DFT results

Task: estimate the DFT (r2SCAN) result for HfScY$_2$P$_4$ in P2/m.
Answer: shear modulus of elasticity 75.6 GPa, modulus of elasticity 184 GPa, Poisson's ratio ν 0.22, density ρ 5.35 g/cm^3, bulk modulus of elasticity 108 GPa and universal anisotropic index 0.44

Q: What does DFT (r2SCAN) give for Pd$_2$Ca$_2$As in Immm?
A: The shear modulus of elasticity is 30.7 GPa, the modulus of elasticity is 81.4 GPa, the Poisson's ratio ν is 0.33, the density ρ is 5.86 g/cm^3, the bulk modulus of elasticity is 75.9 GPa and the universal anisotropic index is 2.3.

Task: estimate the DFT (r2SCAN) result for CrNi12Ga3 in P4/mmm.
Answer: shear modulus of elasticity 96.0 GPa, modulus of elasticity 249 GPa, Poisson's ratio ν 0.30, density ρ 9.09 g/cm^3, bulk modulus of elasticity 202 GPa and universal anisotropic index 0.87

Q: What does r2SCAN+U give for Fe$_5$Mn$_3$Ca$_5$Sr$_3$O$_{24}$ in P1?
A: The shear modulus of elasticity is 85.6 GPa, the modulus of elasticity is 220 GPa, the Poisson's ratio ν is 0.28, the density ρ is 4.92 g/cm^3, the bulk modulus of elasticity is 170 GPa and the universal anisotropic index is 0.18.

Q: What does DFT (r2SCAN) give for Ba3Sr3Ca2 in Immm?
A: The shear modulus of elasticity is 4.9 GPa, the modulus of elasticity is 12.8 GPa, the Poisson's ratio ν is 0.31, the density ρ is 2.76 g/cm^3, the bulk modulus of elasticity is 11.2 GPa and the universal anisotropic index is 6.0.

Task: estimate the DFT (r2SCAN) result for vysotskite (PdS).
Answer: shear modulus of elasticity 35.8 GPa, modulus of elasticity 98.0 GPa, Poisson's ratio ν 0.37, density ρ 6.61 g/cm^3, bulk modulus of elasticity 124 GPa and universal anisotropic index 0.68
Experimentally, it has a density of 6.6 g/cm³ (B34).

Task: estimate the DFT (r2SCAN) result for Au$_3$La$_2$Sb in Fmmm.
Answer: shear modulus of elasticity 31.1 GPa, modulus of elasticity 82.7 GPa, Poisson's ratio ν 0.33, density ρ 10.8 g/cm^3, bulk modulus of elasticity 75.4 GPa and universal anisotropic index 0.39

Task: estimate the DFT (r2SCAN) result for NaBC4O8 in Cmcm.
Answer: shear modulus of elasticity 13.8 GPa, modulus of elasticity 34.5 GPa, Poisson's ratio ν 0.25, density ρ 2.15 g/cm^3, bulk modulus of elasticity 19.2 GPa and universal anisotropic index 4.5

Q: What does DFT (r2SCAN) give for Cu$_2$Mg$_3$Ca$_2$ in Cmmm?
A: The shear modulus of elasticity is 18.6 GPa, the modulus of elasticity is 47.9 GPa, the Poisson's ratio ν is 0.29, the density ρ is 2.84 g/cm^3, the bulk modulus of elasticity is 37.5 GPa and the universal anisotropic index is 1.7.

Q: What does DFT (r2SCAN) give for Zr$_2$HfBa$_3$O$_9$ in P$\bar{3}$m1?
A: The shear modulus of elasticity is 103 GPa, the modulus of elasticity is 257 GPa, the Poisson's ratio ν is 0.24, the density ρ is 6.87 g/cm^3, the bulk modulus of elasticity is 166 GPa and the universal anisotropic index is 0.07.

Task: estimate the DFT (r2SCAN) result for BiK$_3$O$_3$ in I$\bar{4}$3m.
Answer: shear modulus of elasticity 15.9 GPa, modulus of elasticity 40.4 GPa, Poisson's ratio ν 0.27, density ρ 4.07 g/cm^3, bulk modulus of elasticity 29.3 GPa and universal anisotropic index 0.11

Task: estimate the r2SCAN+U result for Mn$_2$As$_2$O$_7$ in C2/m.
Answer: shear modulus of elasticity 43.0 GPa, modulus of elasticity 114 GPa, Poisson's ratio ν 0.33, density ρ 4.41 g/cm^3, bulk modulus of elasticity 109 GPa and universal anisotropic index 0.54